lutetium molybdenum oxide (LuMoO₄) (space group No. 15) by DFT-HSE06 (remark: without scattering by spins) -> HSE06 lattice thermal conductivity in the a direction at room temperature from the phonon BTE 5.55 W/m-K, bb component of the lattice thermal conductivity tensor at room temperature (BTE with HSE06 force constants) 4.42 W/m-K, component of the lattice thermal conductivity tensor along c at room temperature (DFT-HSE06, BTE) 5.71 W/m-K, HSE06-BTE average κ_lat at room temperature with no isotope scattering 5.27 W/m-K, lattice contribution to the thermal conductivity at room temperature, maximum over all directions (Boltzmann transport, HSE06) 5.78 W/m-K
AsN₉ (space group No. 14) by HSE06+D3 -> HSE06 maximum zone-center phonon frequency without the non-analytical term correction 2312 cm⁻¹, dS/dΩ of the strongest Raman line within 150–450 cm⁻¹ (HSE06) 58.1 10⁻⁹ per cm and steradian, area of the most intense Raman band in the 150–450 cm⁻¹ range as a percentage of the full-spectrum area (HSE06) 2 %, total Raman dS/dΩ (HSE06, non-LO modes, 150–450 cm⁻¹) 413.8 10⁻⁹ per cm and steradian
hafnium titanium oxide (Hf₂TiO₆) (space group No. 60) by DFT-HSE06 -> theoretical bandgap 5.1 eV
MnPd2 (space group Pnma), (012) surface by DFT-r2SCAN -> E_vac − EF 4.4 eV